| formula | symmetry | case | method | remark | result |
|---|---|---|---|---|---|
| MoF6(a) → MoF5(a) + F(a) on Si-terminated t-MoSi2(112) predosed to a coverage of 6.5 Cl atoms/nm² | - | cell cross-section 1.24 nm^2 | rev-vdW-DF2 | this method missed its lab check on clean surfaces' barriers; the surface itself rearranges; the layer rearranges into a higher form than its reference, and a lower one may exist; may include a further rebuilding of the surface; it binds differently on the clean surface; the clean surface's value is doubtful | ΔETS relative to the clean surface (gas-phase reference for both) 1.36 eV |
| baddeleyite-type HfO2 | - | Ir-for-Hf substitution (Ir_{Hf}), charge -2, spin 1/2, about C1 symmetry, nucleus: Hf with 7 O at 2.04 to 2.21 Å, 3.56 Å from the atom with the most spin | PBEsol on HSE06 geometries | this charge is never the stable one | Voronoi spin population of the atom 0.001 electrons |
| alpha-quartz SiO2 | P3221 | S on O's site next to Sn on Si's site, charge -1, spin 1/2, about C1 symmetry, nucleus: S with 1 Si at 2.04 Å and 1 Sn at 2.49 Å, part of the defect, 2.49 Å from the atom with the most spin | DD-PBE0 on HSE06 geometries | - | ³³S NQCC 20.4 MHz; Voronoi spin population of the atom 0.282 electrons |
| clean α-Al2O3(0001) surface | - | C atom (bonded to 3 H and C; C-C 1.52 Å; one of 8 alike) of intact adsorbed Ta(NtBu)(NEt2)3, coverage 0.73 × 10¹⁴ cm⁻² | r2SCAN on r2SCAN+rVV10 geometries | partly dissociated, with a bond stretched by over 18% | ground-state q_Bader(C) -0.01 e; net Bader charge of the core-ionized carbon atom, core-hole charge included -1.09 e; change in adsorbate Bader electron population from the ground state to the core-hole state (overestimates electron transfer) 0.12; spread of the C 1s initial-state shifts across like atoms (highest minus lowest) 0.75 eV |
| single oxygen vacancy flanked by 2 N that substitute for 2 O, near the interface of amorphous La2O3 on amorphous SiO2 | - | 0.5 Å into the a-La2O3 from interface 1 | TASK | one site in one model; shallow levels aren't counted | energetically favored charge state with the Fermi level at the top of the valence band of amorphous La2O3 2 e; defect charge state with the Fermi level at the conduction band edge of amorphous La2O3 -2 e |
| initially bare Si(111)-(2×2) adatom–rest-atom surface after adsorption of 7.8 HCl per nm² | - | removal of one surface atom as SiCl2(g), 1.53 nm^2 surface supercell | rev-vdW-DF2//r2SCAN+rVV10 | not checked against measurements; a rebuilt layer, which a real surface needn't reach; an upper bound | removal energy at the easiest site found, with any ligands taken from the surface 1.42 eV |
| single Br atom on free-standing monolayer h-BN with a four-atom hole (one N and its three neighbours) whose 6 edge atoms are each terminated by one H | - | - | transition-state theory on rev-vdW-DF2 on r2SCAN+rVV10 geometries | not checked against measurements; the atom probably desorbs more easily than it passes; rough, by a factor of ten or more; no tunnelling | log_10[k(25 °C)/s⁻¹] for crossing the sheet-penetration barrier from the site where it lands -17.2; log_10[k(400 °C)/s⁻¹] for crossing the sheet-penetration barrier from the site where it lands -1.3 |
| gaseous Pt(MeCp)Me2(NH2) | - | name: amidodimethyl(methylcyclopentadienyl)platinum | ωB97M-V//ωB97X-D3(BJ) | - | nitrogen 2p content of the orbital vacated by vertical electron removal 54 %; carbon 2p content of the orbital vacated by vertical electron removal 29 %; platinum 5d content of the orbital vacated by vertical electron removal 10 %; RMS radius of the vertically ionized orbital 2.0 Å |
| freestanding ZrO2 membrane with (001) faces and 6 cation layers, derived from the polar oIII polymorph (Pca2_1) | - | polar c axis, OH⁻ groups added to the positive face and H⁺ ions to the negative face, 1 of each per 27 Å² surface cell | LDA on r2SCAN+rVV10 geometries | not checked against measurements; rough, as the bare film leaves this phase | reaction energy ΔE per +/− charge pair deposited on the surfaces of the adsorbate-free slab, with H2O as reactant (negative if downhill) -1.479 eV |
| LaCl3(10-10) | - | reaction La(OH)2* + Cl* → La vacancy + LaCl(OH)2(g) at a top La atom (originally bonded to 8 Cl), 1.96 nm² cell | rev-vdW-DF2//r2SCAN+rVV10 | not checked against measurements | desorption energy of the volatile etch product 4.96 eV |
| cubic BAs | F-43m, cubic | Bi-for-B substitution (Bi_{B}), energetically preferred configuration in each charge state | HSEsol | not checked against measurements | Ω_rel for q = +1 with EF at the valence-band maximum 27.6 Å³; trace of the relaxation volume tensor for q = +1, EF at the CBM 26.6 Å³; biaxial strain coefficient of the formation energy ((001) plane, tensile strain positive) in charge state +1, Fermi energy at the valence-band maximum -391 meV/%; strain sensitivity of the charged-state formation energy at the VBM, q = +1, uniaxial tensile stress along [110], signed per unit tensile strain -191 meV/% |
| Co diffusion along the coincidence interface of Rh(111) with Ti-terminated TiN(111) | - | matched at 16:13 surface cells, rotated by 13.9°, TiN strained by -0.4% and -0.4% | PBEsol | the same calculation in r2SCAN missed its lab check; an idealized interface | ΔE_seg (reference: most stable solute site in bulk Rh, negative = segregation favored) -0.07 eV |